DFT results

a wurtzite Al$_{0.67}$Sc$_{0.33}$N(0001) film sandwiched between Ti-terminated TiN(111) electrodes under short-circuit conditions (8 cation planes thick, ordered alloy with zigzag chains of the rarer cation, rock-salt TiN strained to fit the film, abrupt single-domain model, with 1/3 N removed and 1/3 O added for each outermost cation at its top interface, polarized away from the top interface) was studied in LDA on r²SCAN+rVV10 geometries (remark: not checked against measurements; the electrode is strained by up to 5.6%; a band edge may be pinned at the Fermi level), where its out-of-plane electric field in the film (negative if it opposes the polarization) equals 7.2 MV/cm.
Within PBEsol on r²SCAN+rVV10 geometries, a shorted capacitor of tetragonal (P4mm) BaTiO3 (001) between Pt(001) electrodes (17 cation planes thick, ending in BaO, fcc Pt strained to fit the film, abrupt single-domain model, with Pb in place of all the outermost cations at its top interface, polarized away from the top interface) (remark: not checked against measurements) is found to have an out-of-plane electric field in the film (negative if it opposes the polarization) of 0.8 MV/cm.
Within RPBE on r²SCAN+rVV10 geometries, a short-circuited W(110)/Hf$_{0.5}$Zr$_{0.5}$O$_2$(001)/W(110) capacitor with a polar Pca2_1 film (8 cation planes thick, ordered alloy, bcc W strained to fit the film, abrupt single-domain model, polarization counted from cubic fluorite, with 1/2 O removed and 1/2 N added for each outermost cation at its top interface, polarized toward the top interface) (remark: not checked against measurements) is found to have an out-of-plane electric field in the film (negative if it opposes the polarization) of -1.1 MV/cm.
Within TASK on r²SCAN+rVV10 geometries, a shorted capacitor of polar (Pca21) Hf0.5Zr0.5O2 (111) between Pt(111) electrodes (6 cation planes thick, ordered alloy, fcc Pt strained to fit the film, abrupt single-domain model, polarization counted from cubic fluorite, with Si in place of all the outermost cations at its top interface, polarized away from the top interface) (remark: not checked against measurements; an electrode reconstructed; rough, as the potential in the film isn't linear; the film became distorted at an interface) is found to have an out-of-plane electric field in the film (negative if it opposes the polarization) of -7.9 MV/cm.
a short-circuited Mo(110)/Hf$_{0.5}$Zr$_{0.5}$O$_2$(001)/Mo(110) capacitor with a polar Pca2_1 film (8 cation planes thick, ordered alloy, bcc Mo strained to fit the film, single domain, polarization counted from cubic fluorite, with Ge in place of all the outermost cations at its top interface, polarized toward the top interface) was studied in r²SCAN+rVV10 (remark: not checked against measurements; an interface reacted), where its out-of-plane electric field in the film (negative if it opposes the polarization) equals -2.8 MV/cm.
Within r²SCAN+rVV10, a shorted capacitor of polar (Pca21) HfO2 (001) between Si-ended WSi2(001) electrodes (8 cation planes thick, tetragonal WSi2 strained to fit the film, abrupt single-domain model, polarization counted from cubic fluorite) (remark: not checked against measurements) is found to have an out-of-plane electric field in the film (negative if it opposes the polarization) of 5.5 MV/cm.
a short-circuited Ru(0001)/Hf$_{0.5}$Zr$_{0.5}$O$_2$(111)/Ru(0001) capacitor with a polar Pca2_1 film (film 6 cation planes thick, ordered alloying, hcp Ru at the film's in-plane lattice constant, sharp monodomain, cubic fluorite reference for P, Nb monolayer substituting the top electrode's film-side first plane, polarization pointing from the top interface toward the bottom) was studied in RPBE on r²SCAN+rVV10 geometries (remark: not checked against measurements), where its out-of-plane electric field in the film (negative if it opposes the polarization) equals 6.5 MV/cm.